Simulation summary

When the aqueous cleavage of the Ge-Ge bond of Ge(OH)2-Ge on an edge of a ten-atom cage cut from germanium and capped with H, as on a (100) face (a cluster model of germanium) by HF (extra explicit waters: 3, etchant: 1 M, mechanism: associative) is calculated with ωB97M-V/C-PCM//B3LYP-D4 (remark: this method missed its lab check; the change with temperature is unreliable; ωB97M-V's barriers for Ge and SiGe are far above those from measured etch rates), the common logarithm of the transition-state theory (TST) rate per bond per second in 1 molar etchant at 80 °C is -7.6.
We ran HSE06 (relaxed in HSE06) on interstitial Cl in amorphous InGaZnO4 (at a site where it rests at charge -1 as a chloride ion, with Cl bonded to Ga at 2.50 Å, In at 2.66 Å, Zn at 2.77 Å, In at 2.96 Å, Fermi level at the conduction band minimum, against ½Cl2) (remark: a learned potential made the glass; not checked against measurements; one site in one model) and found that its E_form, charge state -1 is -0.77 eV.
When the C-Ti pair (CO–TiHf) in m-HfO₂ (charge +4, at a 3-fold site of O, C1 symmetry, local vibrational mode: the highest of 3, mainly a stretch of O-C) is calculated with r²SCAN, the mode kinetic energy fraction on the defect C is 0.61, the mode kinetic energy fraction on O at 1.29 Å from the defect's C is 0.35 and the mode kinetic energy fraction on O at 1.34 Å from the defect's C is 0.03.
We ran RPBE//rev-vdW-DF2 on B–O bond cleavage in BO* to form B* and O* on Ni-terminated δ-Ni₂Si(100) (axis convention b < a < c) (remark: not checked against measurements) and found that its reaction energy E_rxn, non-interacting separate adsorbates is 1.42 eV.
We ran RPBE//rev-vdW-DF2 on the reaction MoCl5* → MoCl4* + Cl* on Mo(110) precovered with 10.7 NH per nm² (1.12 nm² cell) (remark: the layer rearranges into a higher form than its reference, and a lower one may exist; an adsorbed state may be short-lived; the barrier may be too high, as the path starts above the reactants' lowest state) and found that its activation barrier relative to the adsorbed reactant is 1.93 eV.
When an O atom (bonded to 1 In and 3 Zn at 1.97 to 2.34 Å) in amorphous In-Ga-Zn-O (In:Ga:Zn = 2:3:1) (quenched sample no. 2, free of defects) is calculated with HSE06 on r²SCAN geometries (remark: such values missed their lab check; a learned potential made the glass), the C_Q (e²qQ/h) of ¹⁷O is -3.17 MHz.
We ran r²SCAN on an O atom (neighbours Ga at 1.80 Å (which has 4 O), Ga at 1.89 Å (4 O), Ga at 2.22 Å (4 O); 2.21 Å from the defect) at an O vacancy (charge +1; the missing O was bonded to 3 Ga; nearest metals Ga at 1.5 Å, Ga at 1.8 Å, Ga at 2.3 Å, Ga at 3.2 Å and Ga at 3.3 Å) in glassy Ga₂O₃ (remark: not checked against measurements; a learned potential made the glass; this form is never the stable one in HSE06) and found that its A_iso(¹⁷O) is -56.5 MHz, its oxygen-17 principal hyperfine parameter A of smallest magnitude is -44.8 MHz, its principal ¹⁷O hyperfine coupling constant of intermediate magnitude is -45.2 MHz and its principal value of A(¹⁷O) with the largest magnitude is -79.5 MHz.
When a Ga atom (bonded to 4 O at 1.82 to 1.93 Å) in amorphous In-Ga-Zn oxide (In:Ga:Zn = 3:1:2) (defect-free, quenched sample 5) is calculated with HSE06 on r²SCAN geometries (remark: such values missed their lab check; a learned potential made the glass; the sign means little, as η is near 1), the C_Q(⁷¹Ga) is 16.7 MHz.
We ran r²SCAN-D4//ωB97X-D3(BJ) on the gas-phase ion-pair formation e⁻ + Ta(NtBu)(OH)2 → Ta(NtBu)(OH)⁺ + OH⁻ + e⁻ (remark: not checked against measurements) and found that its thermodynamic threshold energy at 0 K is 10.39 eV.
When MAX-phase V₂GeC is calculated with r²SCAN, the a is 3.001 Å and the c-axis lattice parameter is 12.033 Å. When it is measured, a = 3, c = 12.25 Å (MAX phase).
We ran r²SCAN-D4//PBE0-D3(BJ) on the gas-phase reaction SnH3(OtBu) → SnH3(OH) + Me2C=CH2 (remark: not checked against measurements) and found that its ΔrH(298 K) is 60.8 kJ mol⁻¹.
When the gas-phase reaction CoCp(CO)2 + SiCl(OSiH3)3 → CoCl(CO)2 + Si(OSiH3)3(cyclo[CHCHCHCHCH]) (second reactant: a molecular model of a chloride; surface modeled: silica) is calculated with ωB97M-V//ωB97X-D3(BJ) (remark: not checked against measurements), the TS enthalpy relative to isolated reactants (triplet surface, T = 298 K) is 119.3 kJ mol⁻¹.